DD-r2SCANH gives Al3BC (space group P63/mmc) a smallest vertical gap relative to the band gap E$_{g}$, both from DD-r2SCANH of 1.31 eV. Boltzmann equation in r2SCAN+U gives Ni$_{2}$SiO$_{4}$ spinel (temperature: 300) (remark: without scattering by spins) an average lattice thermal conductivity at 300 K (r2SCAN+U) of 29.1 W/mK, a r2SCAN+U BTE phonon thermal conductivity κ$_{ph}$ in the direction of poorest heat conduction at 300 K of 29.13 W/mK and a ratio of κ$_{ph}$ along the most conductive direction to that along the least conductive (300 K, Boltzmann equation, r²SCAN+U) of 1.00. r2SCAN+D4 predicts that Cu$_{2}$Li$_{4}$Te$_{2}$Se (space group P-3m1) has a V/N of 19.4 A^3/atom. HSE06 predicts that Sc$_{2}$PbTe$_{4}$ (space group Pnma) has a net spin moment of 0.00 μB/atom.